DFT results

* OH adsorbed on hydroxylated rutile SnO2(110), with 4.7 terminal OH and 4.7 bridging OH per nm², not dissociated, surface concentration 0.78E14 cm-2: HSE06-D3//r2SCAN+rVV10 (remark: not checked against measurements; depends on the slab's thickness; at best metastable, as a reacted form is lower in r2SCAN+rVV10) Ead (negative values indicate attraction to the surface) -0.35 eV
* gas-phase dissociative ionization e⁻ + AlH2(NMe3) → AlH(NMe3) + H⁺ + 2 e⁻: r2SCAN-D4//ωB97X-D3(BJ) (remark: not checked against measurements) thermodynamic threshold energy at 0 K 16.36 eV
* fluorinated β-Ga2O3(010) with 11.6 F/nm², ligand transfer F* + CCl4 → Cl* + CFCl3, which hands Cl to a top Ga atom (originally bonded to 3 F and 2 O), A = 1.37 nm² per surface cell: HSE06-D3(BJ)//r2SCAN+rVV10 (remark: not checked against measurements; includes a rearrangement after desorption; the ligand ends on another atom; the surface is metastable, as it has a lower form) desorption energy of the volatile product -0.07 eV
* an O vacancy near the interface of Al2O3 on As-terminated In0.5Ga0.5As(001), 1.8 Å into the amorphous Al2O3 from interface 1, the upper As-terminated (001) face of In0.5Ga0.5As against Al2O3, total charge +1, reaction: H in the O vacancy → the vacancy + H on a nearby anion: r²SCAN (remark: one path at one site in one model; an end point may not be fully relaxed; the path dips below its end; not checked against measurements) reaction energy, ΔE 0.78 eV
* Ge-H bond cleavage in Ge(SiH3)(OH)2-H (SiGe cluster model) by aqueous OH⁻, extra explicit waters: 3, etchant: 1 M, mechanism: associative: ωB97M-V/SMD//B3LYP-D4 (remark: this method missed its lab check; ωB97M-V's barriers for Ge and SiGe are far above those from measured etch rates) electronic part (gas phase) of the Gibbs activation barrier at 25 °C -48.4 kJ/mol, continuum solvation contribution to the Gibbs energy of activation at 25 °C 73.7 kJ/mol, ZPE contribution to ΔG‡ at 25 °C 2.1 kJ/mol, finite-temperature enthalpy correction to the Gibbs free energy barrier (without ZPVE) at 25 °C -5.8 kJ/mol, contribution of the entropy of activation to ΔG‡ at 25 °C (−TΔS‡) 65.3 kJ/mol
* amorphous 2:1:1 indium-gallium-zinc oxide, In atom (bonded to 6 O; 2.99 Å from the defect) at an O vacancy holding two H (charge +2; as one H on metal and a hydroxyl; the missing O was bonded to 1 In, 1 Ga and 2 Zn; nearest metals In at 1.8 Å, Zn at 2.0 Å, Zn at 2.2 Å, Ga at 2.4 Å and Zn at 3.6 Å): HSE06 on r2SCAN geometries (remark: such values missed their lab check, which had only other elements; a learned potential made the glass) ¹¹⁵In nuclear quadrupole coupling constant (C_Q) 154 MHz
* a-Si3N4 with 4.3 NH2/nm² and 4.3 NH/nm², reaction N-H* + WOCl4 → N-WCl4(OH)*, surface cell area 1.16 nm², p = 10 Pa: transition-state theory on optB88-vdW//r2SCAN+rVV10 (remark: r2SCAN+rVV10 missed its lab check on sticking probabilities; includes a surface proton's move; its edge-sharing tetrahedra may be unusually reactive; one patch of a glass that a learned potential made; other bonds change too; the slab has a lower form) log10 of the first-order rate constant for reaction of the adsorbed species, in s⁻¹, at 250 °C 0.3
* AgO (space group P42/mmc), r2SCAN structure: r2SCAN + SOC + Boltzmann transport with a constant mean free path (remark: the same calculation in r2SCAN missed its lab check) apparent carrier concentration from the magnitude of the mean Hall coefficient at 295 K 6.62 ×10²² cm⁻³, ratio of Hall mobility to mean free path (in nm) at 295 K 0.529 cm² V⁻¹ s⁻¹
* EtI adsorbed on hydroxylated monoclinic ZrO2(-111), with 4.5 bridging OH per nm², not dissociated, surface concentration 0.75E14 cm-2: ωB97M-V//r2SCAN+rVV10 (remark: not checked against measurements) Ead (negative values indicate attraction to the surface) -0.80 eV
* Ta on free-standing 1L h-BN with a V_B whose 3 under-coordinated rim atoms are replaced by O: HSE06+rVV10 on r2SCAN+rVV10 geometries (remark: not checked against measurements; a trap on the path costs more to leave; assumes that the spin changes freely) Eb for penetration through the sheet, from the landing site 0.92 eV
* *MoOCl4 + *H → *MoOCl3 + *HCl on Mo(321): r2SCAN+rVV10//rev-vdW-DF2 (remark: this method puts whole depositions too far uphill) ΔrE for separately adsorbed species 1.22 eV
* the gas-phase dissociation AsHBr⁺ → AsH + Br⁺: ωB97M-V//ωB97X-D3(BJ) (remark: not checked against measurements) energy change on dissociation at 0 K 5.52 eV